Within DFT-PBEsol, Si2CGe in P3m1 is found to have an electronic density of states near the Fermi level (within about 0.2 eV) of 0.162 states/eV per atom and an average band velocity magnitude at EF of 4.723 10⁵ m/s.
a FeB-type zirconium monosilicide(100) slab (slab thickness = 10.4 Å) was studied in DFT (LDA), where its electronic density of states near the Fermi level (within about 0.2 eV) equals 0.556 states/eV per atom.
The (010) surface of Ag2Cd in Immm (8.3 Å film) was studied in DFT-PBE, where its electronic density of states near the Fermi level (within about 0.2 eV) equals 0.359 states/eV per atom.
Within DFT-PBEsol, a RhNiAl2(110) slab in P4/mmm (slab thickness = 8.3 Å) is found to have an electronic density of states near the Fermi level (within about 0.2 eV) of 0.464 states/eV per atom.